Formula  Symmetry  System  Functional  Force from third-order IFCs as % of that from second-order IFCs at classical thermal displacements  Four-phonon scattering as a percentage of all scattering of heat-carrying phonons  Coherence contribution to lattice thermal conductivity in percent
Mg6GeO8  Fm-3m, #225  evaluated at temperature T = 300 K  r2SCAN  13  3  4